IrCa2Li3O6 (space group No. 12) by r2SCAN shifted to the HSE06 gap -> theoretical onset energy in excess of the band gap E_g 0.07 eV, photon energy hν at the 10 per micron onset of direct absorption 1.84 eV, optical absorption coefficient for vertical transitions at a wavelength of 589 nm 11 per μm, ideal solar cell efficiency for a 0.5 μm thick absorber with direct absorption only 11.7 %
RbNa2MnBr6 (space group P1) by r2SCAN+U+rVV10 shifted to the HSE06 gap -> theoretical onset energy in excess of the band gap E_g 0.11 eV, photon energy hν at the 10 per micron onset of direct absorption 1.80 eV, optical absorption coefficient for vertical transitions at a wavelength of 589 nm 16 per μm, ideal solar cell efficiency for a 0.5 μm thick absorber with direct absorption only 28.6 %
Sb2TeSe2 (space group No. 166) by r2SCAN+rVV10 shifted to the HSE06 gap -> theoretical onset energy in excess of the band gap E_g 0.10 eV, photon energy hν at the 10 per micron onset of direct absorption 1.17 eV, optical absorption coefficient for vertical transitions at a wavelength of 589 nm 78 per μm, ideal solar cell efficiency for a 0.5 μm thick absorber with direct absorption only 22.2 %
gamma-GeTe (space group Pnma) by r2SCAN+rVV10 shifted to the HSE06 gap -> theoretical onset energy in excess of the band gap E_g 0.09 eV, photon energy hν at the 10 per micron onset of direct absorption 0.98 eV, optical absorption coefficient for vertical transitions at a wavelength of 589 nm 160 per μm, ideal solar cell efficiency for a 0.5 μm thick absorber with direct absorption only 17.4 %
CuAuS4 (space group P21/m) by r2SCAN shifted to the HSE06 gap -> theoretical onset energy in excess of the band gap E_g 0.56 eV, photon energy hν at the 10 per micron onset of direct absorption 1.91 eV, optical absorption coefficient for vertical transitions at a wavelength of 589 nm 31 per μm, ideal solar cell efficiency for a 0.5 μm thick absorber with direct absorption only 17.1 %
NiVO3 (space group P-1) by r2SCAN+U shifted to the HSE06 gap -> theoretical onset energy in excess of the band gap E_g 0.09 eV, photon energy hν at the 10 per micron onset of direct absorption 4.08 eV, optical absorption coefficient for vertical transitions at a wavelength of 589 nm 0.00 per μm, ideal solar cell efficiency for a 0.5 μm thick absorber with direct absorption only 7.2 %
Sr2Cs2AsP (space group No. 99) by r2SCAN+rVV10 shifted to the HSE06 gap -> theoretical onset energy in excess of the band gap E_g 0.30 eV, photon energy hν at the 10 per micron onset of direct absorption 2.61 eV, optical absorption coefficient for vertical transitions at a wavelength of 589 nm 0.72 per μm, ideal solar cell efficiency for a 0.5 μm thick absorber with direct absorption only 16.1 %
CsBrCl (space group No. 139) by r2SCAN+rVV10 shifted to the HSE06 gap -> theoretical onset energy in excess of the band gap E_g 0.00 eV, photon energy hν at the 10 per micron onset of direct absorption 3.31 eV, optical absorption coefficient for vertical transitions at a wavelength of 589 nm 0.00 per μm, ideal solar cell efficiency for a 0.5 μm thick absorber with direct absorption only 2.3 %
MnTe (space group No. 11) by r2SCAN+rVV10 shifted to the HSE06 gap -> theoretical onset energy in excess of the band gap E_g 0.56 eV, photon energy hν at the 10 per micron onset of direct absorption 2.29 eV, optical absorption coefficient for vertical transitions at a wavelength of 589 nm 4.5 per μm, ideal solar cell efficiency for a 0.5 μm thick absorber with direct absorption only 19.8 %
PdCs3Cl7 (space group No. 127) by r2SCAN+rVV10 shifted to the HSE06 gap -> theoretical onset energy in excess of the band gap E_g 0.06 eV, photon energy hν at the 10 per micron onset of direct absorption 3.14 eV, optical absorption coefficient for vertical transitions at a wavelength of 589 nm 0.00 per μm, ideal solar cell efficiency for a 0.5 μm thick absorber with direct absorption only 14.1 %
K2BiInBr6 (space group R3) by r2SCAN shifted to the HSE06 gap + SOC -> theoretical onset energy in excess of the band gap E_g 0.07 eV, photon energy hν at the 10 per micron onset of direct absorption 1.93 eV, optical absorption coefficient for vertical transitions at a wavelength of 589 nm 17 per μm, ideal solar cell efficiency for a 0.5 μm thick absorber with direct absorption only 30.2 %
BiRa2At (space group No. 166) by r2SCAN shifted to the HSE06 gap + SOC -> theoretical onset energy in excess of the band gap E_g 0.18 eV, photon energy hν at the 10 per micron onset of direct absorption 1.62 eV, optical absorption coefficient for vertical transitions at a wavelength of 589 nm 15 per μm, ideal solar cell efficiency for a 0.5 μm thick absorber with direct absorption only 20.0 %